DFT results

Within HISS, ordered HfS0.6SeTe0.4 in P3m1, trigonal (under biaxial strain of +4.5% in the (0001) plane, other dimensions fixed) is found to have a calculated band-gap energy of 0.85 eV.